Calculated properties

Q: What does r2SCAN meta-GGA give for rubidium copper trifluoride (I4/mcm, no. 140)?
A: The VB1–VB2 splitting in the spin channel of the VBM is 0.00 eV.

Q: What does r²SCAN+U give for alpha-MnMoO4-type CrVO4 (C2/m)?
A: The VB1–VB2 splitting in the spin channel of the VBM is 0.00 eV.

Task: estimate the r2SCAN meta-GGA result for Pb2CoNpO8 (Cmmm).
Answer: VB1–VB2 splitting in the spin channel of the VBM 0.12 eV

Q: What does r²SCAN+U give for dinickel diphosphate (C2/m, no. 12)?
A: The VB1–VB2 splitting in the spin channel of the VBM is 0.00 eV.

Q: What does r2SCAN meta-GGA give for TcHfSr₂O₆ (Fm3̄m, no. 225)?
A: The VB1–VB2 splitting in the spin channel of the VBM is 0.40 eV.

Task: estimate the r²SCAN+U result for ZrVO4 (P2/c).
Answer: VB1–VB2 splitting in the spin channel of the VBM 0.13 eV

Task: estimate the r²SCAN+U result for FeCuAg₂O₄ (P2/m, no. 10).
Answer: VB1–VB2 splitting in the spin channel of the VBM 0.10 eV

Q: What does r2SCAN meta-GGA give for GdSiO (R3̄m, no. 166)?
A: The VB1–VB2 splitting in the spin channel of the VBM is 0.74 eV.